Simulation summary

| formula | case | theory | remark | Ir 4f7/2 binding energy (referenced to the Fermi level, calibrated to one measured line) [eV] | ΔBE(Ir 4f7/2) vs. the substrate peak [eV] | Ir 4f7/2 CLS in the initial-state approximation, relative to the substrate peak [eV] | final-state contribution to the Ir 4f7/2 core-level shift relative to the substrate peak [eV] |
|---|---|---|---|---|---|---|---|
| bare Ir(111) | surface Ir atom (bonded to 9 Ir, and to C of the adsorbate; 0.1 Å above the adsorbate-free surface's top heavy atom) beside reacted MgCp2 (split into C5H5Mg (on Ir) and C5H5 (on Ir)), coverage 0.98 per nm² | r2SCAN ΔSCF on r2SCAN+rVV10 geometries | its lab check passed, but had no case like this; other products may be lower | 60.51 | -0.30 | -0.41 | 0.11 |